DFT results

Formula	Space group	Method	Result
Mg2Rh5Si3	Cmc21	DFT-r2SCAN	rhodium 4d density of states at the Fermi energy per eV per rhodium atom 0.51; silicon 3p density of states at the Fermi energy per eV per silicon atom 0.30
YZnTe2 (yttrium zinc telluride)	No. 38	r2SCAN+rVV10	Im ε_inter at ħω = 0.5 eV 0.00; Im ε_inter at ħω = 0.75 eV 0.00; Im ε_inter at ħω = 1 eV 0.02; Im ε_inter at ħω = 1.25 eV 0.31; Im ε_inter at ħω = 1.5 eV 2.3; Im ε_inter at ħω = 2 eV 7.2